First-principles data

Q: What does ωB97M-V//ωB97X-D3(BJ) give for the exit-channel complex of the gas-phase Hf(CH3O)4 + Zn(C2H5)2 → Hf(C2H5)(CH3O)3 + Zn(C2H5)(CH3O) ligand exchange (total electron spin 0) (remark: not checked against measurements)?
A: The enthalpy change from the free reactants at 298 K is -59.1 kJ mol⁻¹.

Task: estimate the ωB97M-V//ωB97X-D3(BJ) result for the reactant complex of the gas-phase ligand exchange Ru(CH3)Cp(CO)2 + Zn(C2H5)2 → Ru(C2H5)Cp(CO)2 + Zn(C2H5)(CH3) (total electron spin 0) (remark: not checked against measurements).
Answer: enthalpy change from the free reactants at 298 K -21.2 kJ mol⁻¹

Q: What does r2SCAN-D4//ωB97X-D3(BJ) give for the prereaction complex for the insertion MoOCl4(g) + GeH2(g) → MoO(GeH2Cl)Cl3(g) (total electron spin 0) (remark: not checked against measurements)?
A: The enthalpy change from the free reactants at 298 K is -95.5 kJ mol⁻¹.

Q: What does PBE0-D3(BJ)//ωB97X-D3(BJ) give for the reactant complex of the gas-phase oxygen transfer Rh(EtCp) + N2O → RhO(EtCp) + N2 (triplet) (remark: not checked against measurements)?
A: The enthalpy change from the free reactants at 298 K is -83.4 kJ mol⁻¹.

Q: What does r2SCAN-D4//ωB97X-D3(BJ) give for the reactant complex (RC) of the protolysis ScClF2(g) + HF(g) → ScF3(g) + HCl(g) (total electron spin 0) (remark: not checked against measurements)?
A: The enthalpy change from the free reactants at 298 K is -83.7 kJ mol⁻¹.

Task: estimate the PBE0-D3(BJ)//ωB97X-D3(BJ) result for the reactant complex (RC) of the protolysis RhF6(g) + HCl(g) → RhClF5(g) + HF(g) (S = 3/2) (remark: not checked against measurements).
Answer: enthalpy change from the free reactants at 298 K 20.2 kJ mol⁻¹

Task: estimate the ωB97M-V//ωB97X-D3(BJ) result for the reactant complex (RC) for the ligand-exchange reaction HfH(CH3O)3 + BH3 → HfH2(CH3O)2 + BH2OCH3 in the gas phase (total electron spin 0) (remark: not checked against measurements).
Answer: enthalpy change from the free reactants at 298 K -199.4 kJ mol⁻¹

Q: What does ωB97M-V//ωB97X-D3(BJ) give for the reactant complex of the gas-phase ligand exchange Zr(N(CH3)2)4 + Al(CH3)3 → Zr(N(CH3)2)3(CH3) + Al(N(CH3)2)(CH3)2 (total electron spin 0) (remark: not checked against measurements)?
A: The enthalpy change from the free reactants at 298 K is -128.0 kJ mol⁻¹.

Q: What does PW6B95-D3(BJ)//ωB97X-D3(BJ) give for the reactant complex (RC) for the ligand-exchange reaction PtF6 + TiCl4 → PtClF5 + TiCl3F in the gas phase (multiplicity = 3) (remark: not checked against measurements; strong spin-orbit coupling is left out)?
A: The enthalpy change from the free reactants at 298 K is -155.0 kJ mol⁻¹.

Task: estimate the ωB97M-V//ωB97X-D3(BJ) result for the reactant-complex minimum on the gas-phase potential energy surface for the protolysis IrCl3 + CH3CH(CH3)OH → Ir(CH3CH(CH3)O)Cl2 + HCl (multiplicity = 3) (remark: not checked against measurements; strong spin-orbit coupling is left out).
Answer: enthalpy change from the free reactants at 298 K -144.3 kJ mol⁻¹

Task: estimate the PBE0-D3(BJ)//ωB97X-D3(BJ) result for the reactant complex (RC) for the ligand-exchange reaction WH3F3 + BH3 → WH4F2 + BH2F in the gas phase (total electron spin 0) (remark: not checked against measurements).
Answer: enthalpy change from the free reactants at 298 K -111.7 kJ mol⁻¹

Task: estimate the PW6B95-D3(BJ)//ωB97X-D3(BJ) (ωB97X-V for some structures) result for the product complex of the gas-phase abstraction Ni(acac)2 + NH2 → Ni(CH3C(O)CHC(CH2)O)(acac) + NH3 (quartet; acac: acetylacetonate) (remark: not checked against measurements; a ground state's spin is unsure).
Answer: enthalpy change from the free reactants at 298 K -123.6 kJ mol⁻¹

Task: estimate the PBE0-D3(BJ)//ωB97X-D3(BJ) result for the product complex of the gas-phase protolysis RuCp2 + CH3SH → Ru(CH3S)Cp + CpH (total electron spin 0) (remark: not checked against measurements).
Answer: enthalpy change from the free reactants at 298 K 66.0 kJ mol⁻¹

Q: What does PBE0-D3(BJ)//ωB97X-D3(BJ) give for the reactant complex (RC) for the ligand-exchange reaction SiH3N(CH3)2 + SnCl4 → SiH2ClN(CH3)2 + SnHCl3 in the gas phase (total electron spin 0) (remark: not checked against measurements)?
A: The enthalpy change from the free reactants at 298 K is -44.7 kJ mol⁻¹.

Q: What does PW6B95-D3(BJ)//ωB97X-D3(BJ) give for the reactant complex of the gas-phase ligand exchange SiH(CH3)2(N(CH3)2) + Al(CH3)3 → Si(CH3)3(N(CH3)2) + AlH(CH3)2 (singlet) (remark: not checked against measurements)?
A: The enthalpy change from the free reactants at 298 K is -98.8 kJ mol⁻¹.

Q: What does PBE0-D3(BJ)//ωB97X-D3(BJ) give for an intermediate of the gas-phase ligand exchange Rh(CH2CHCH2)3 + Al(N(CH3)2)3 → Rh(CH2CHCH2)2(N(CH3)2) + Al(CH2CHCH2)(N(CH3)2)2 (2S+1 = 1, both reactant-side and product-side bonds present) (remark: not checked against measurements)?
A: The enthalpy change from the free reactants at 298 K is -34.8 kJ mol⁻¹.